DFT results

We ran HISS on Al_Ga with added F near the a-HfO2/a-InGaZnO4 interface (z = 2.9 Å into amorphous InGaZnO4, with z = 0 at interface 1) (remark: one site in one model; a metastable level in HSE06; its depth differs with its charge; the same calculation in HSE06 missed its lab check) and found that its transition level above valence band of amorphous InGaZnO4 (0/-1) is 1.33 eV.

When N on O's site with added H near the interface of amorphous SiO2 on amorphous InGaZnO4 (1.1 Å into the amorphous InGaZnO4 from interface 2) is calculated with HISS (remark: one site in one model; a metastable level in HSE06; the glass itself may hold the carrier; the same calculation in HSE06 missed its lab check), the transition level above valence band of amorphous InGaZnO4 (+1/0) is 0.90 eV.